crystal, system, method, remark, result
bare tungsten(110), "reaction TaCl5 → TaCl4* + Cl* at a full inhibitor layer of aniline (bound by aniline → C6H6N* + ½ H2; 2.7 per nm²), less one molecule per cell,, 10 Pa gas pressure, 1.48 nm² cell", transition-state theory on r2SCAN+rVV10, "not checked against measurements; the product can fall back, so it assumes a further step that takes 1 s; with estimated vibrations", "log10 of the site-normalised net rate (s⁻¹) at 250 °C, parallel reactions not considered -4.0; log10 of the site-normalised net rate (s⁻¹) at 400 °C, parallel reactions not considered -3.1; log10 of the site-normalised net rate (s⁻¹) at 550 °C, parallel reactions not considered -2.5"
amorphous HfO2 with 6.7 OH per nm², "reaction O-H* + Si3H8 → O-SiH2(SiH3)* + SiH4, 1.19 nm² cell, gas at 10 Pa", transition-state theory on HSE06-D3(BJ)//r2SCAN+rVV10, r2SCAN+rVV10 missed its lab check on sticking probabilities; one patch of a glass that a learned potential made; with estimated vibrations, "log10 of the site-normalised net rate (s⁻¹) at 150 °C, parallel reactions not considered -2.9; log10 of the site-normalised net rate (s⁻¹) at 250 °C, parallel reactions not considered -2.8; log10 of the site-normalised net rate (s⁻¹) at 350 °C, parallel reactions not considered -2.7; log10 of the site-normalised net rate (s⁻¹) at 450 °C, parallel reactions not considered -2.6"
amorphous SiO2 film surface with an areal OH density of 4.1/nm², "trimethylgallium adsorbed on a full inhibitor layer of (dimethylamino)trimethylsilane (bound by SiMe3(NMe2) + H* → SiC3H9* + C2H7N; 2.8 per nm²), simulation cell cross-section 1.45 nm²", transition-state theory on optB88-vdW//r2SCAN+rVV10, not checked against measurements; one patch of a glass that a learned potential made; the slab has a lower form; with estimated vibrations, Arrhenius activation energy for molecular desorption (250 °C) 0.57 eV; log10 of the rate constant for non-dissociative desorption in s⁻¹ at 150 °C 9.3; log10 of the rate constant for non-dissociative desorption in s⁻¹ at 250 °C 10.6; log10 of the rate constant for non-dissociative desorption in s⁻¹ at 350 °C 11.5
clean TiN(100) surface, "reaction Cu(dmap)2 → Cu(dmap)* + dmap* (Cu(dmap)2 = bis(1-dimethylamino-2-propoxo)copper) at a full inhibitor layer of aniline (bound by aniline → C6H6N* + ½ H2; 4.5 per nm²), 10 Pa gas pressure, 1.78 nm² cell", transition-state theory on r2SCAN+rVV10, "not checked against measurements; a surface atom is drawn up, over an unknown barrier; from a constrained structure, not a true saddle; its electronic state is in doubt; the final products' energy is unknown; with estimated vibrations", "log10 of the site-normalised net rate (s⁻¹) at 150 °C, parallel reactions not considered -50.0; log10 of the site-normalised net rate (s⁻¹) at 250 °C, parallel reactions not considered -41.0; log10 of the site-normalised net rate (s⁻¹) at 350 °C, parallel reactions not considered -34.9"
bare ruthenium(0001), "reaction AlH3(NMe3) → AlH2(NMe3)* + H* (AlH3(NMe3) = trihydrido(trimethylamine)aluminium) at a full inhibitor layer of (dimethylamino)trimethylsilane (bound by SiMe3(NMe2) → SiC5H14N* + ½ H2; 1.9 per nm²), less one molecule per cell,, simulation cell cross-section 1.57 nm²", r2SCAN+rVV10, not checked against measurements, "reaction energy before product desorption, relative to the separated reactants -4.15 eV"
"native oxide of Co metal (wurtzite CoO(0001) model, 5.7 bridging OH groups per nm²)", "bis(cyclopentadienyl)dimethylhafnium adsorbed, simulation cell cross-section 1.40 nm²", transition-state theory on rev-vdW-DF2//r2SCAN+rVV10, not checked against measurements; this method nearly closes the oxide's gap, Arrhenius activation energy for molecular desorption (250 °C) 0.53 eV; log10 of the rate constant for non-dissociative desorption in s⁻¹ at 150 °C 11.3; log10 of the rate constant for non-dissociative desorption in s⁻¹ at 250 °C 12.5
native-oxide model for ruthenium consisting of a disordered RuO2 layer on Ru(0001) with 3.8 OH per square nanometre, "pentakis(dimethylamido)tantalum adsorbed, simulation cell cross-section 1.57 nm²", transition-state theory on r2SCAN+rVV10, not checked against measurements; one patch of a glass that a learned potential made, Arrhenius activation energy for molecular desorption (250 °C) 2.37 eV; log10 of the desorption prefactor of the molecularly adsorbed species in s⁻¹ at 250 °C 21.3; log10 of the rate constant for non-dissociative desorption in s⁻¹ at 150 °C -6.9; log10 of the rate constant for non-dissociative desorption in s⁻¹ at 250 °C -1.5; log10 of the rate constant for non-dissociative desorption in s⁻¹ at 350 °C 2.2; log10 of the rate constant for non-dissociative desorption in s⁻¹ at 450 °C 4.8
bare Cu(111), "H2O adsorbed on a full inhibitor layer of diethyl sulfide (bound by Et2S → C4H9S* + ½ H2; 2.7 per nm²), 1.48 nm² cell", r2SCAN+rVV10, -, "shortest H–S distance between the molecule and the surface (H in the molecule, S in the surface) 2.43 angstrom; net Bader charge on the adsorbed molecule -0.07 e"